Computed values

Formula; Symmetry; Case; Theory; Remark; Result
orthorhombic arsenious sulfide; #62; -; PBE+D3(BJ); -; electron effective mass 0.36 electron masses
Hf2Mo2CN; Cmmm; S substituting for N, 1 in 4; LDA; doubtful: it includes the strain energy of another functional's geometry; substitution energy 3.06 eV
alpha-trisilicon tetranitride; -; S on the N site (S_{N}) (site 4 of 4), 1 in every 16 substituted; MACE-MPA-0 (machine-learned potential); -; substitution energy 2.47 eV
orthorhombic Ti6CN5; #65; -; PBE; -; volume 9.7 Å³ per atom
orthorhombic BaPbZr2O6; #25; neutral vacancy on the O sublattice (V_{O}) (2-fold site), 30-atom supercell; PBEsol; -; "mean outward shift of the defect site's first shell of neighbours 0.050 Å; largest shift of a host atom 0.583 Å"
Al2GaAs3; I-4m2; (100) surface, 6.0 Å film; HSE06; -; calculated smallest direct gap 1.246 eV
orthorhombic silver(I) nitrite; #44; freestanding sheet, 2 layers thick; r²SCAN+D4; -; electron affinity 5.32 eV
rhombohedral Zr3Te2S; #155; (10-10) surface, 9.2 Å thick layer; PBE; -; surface energy 1.03 J/m²
orthorhombic TaW2Si6; #69; -; PET-OMat-S (machine-learned potential); -; bulk modulus 201 GPa
tetragonal Ru2Al3; #139; Pb on the Al site (Pb_{Al}) (next to 9 Al and 5 Ru), 1 in every 15 substituted; r2SCAN; doubtful: it includes the strain energy of another functional's geometry; substitution energy 3.17 eV
Mg2Cu3Si; P63/mmc; (10-10) surface, 8.6 Å film; r2SCAN; -; work function 3.98 eV
orthorhombic WPtNi; #44; -; PBEsol; -; formation energy -0.25 eV per atom
monoclinic Cd2SeSO8; #6; In on the Cd site (In_{Cd}) (site 2 of 2), 1 in every 4 substituted; r2SCAN; doubtful: it includes the strain energy of another functional's geometry; substitution energy 0.89 eV
tetragonal Si2GeC; #115; -; vdW-DF-cx; doubtful: it includes the strain energy of another functional's geometry; energy of mixing from SiGe and SiC in the F-43m structure 405.0 meV/atom
cubic CsRbPtCl6; #216; -; MACE-MPA-0 (machine-learned potential); -; volume 32.6 Å³ per atom
monoclinic ThFe4Al8; #12; neutral vacancy on the Al sublattice (V_{Al}) (14-fold site), 26-atom cell, chemical potentials of the pure elements; PBEsol; doubtful: it relaxed to a cell whose proportions differ from the given one's by over 8%; formation energy 2.49 eV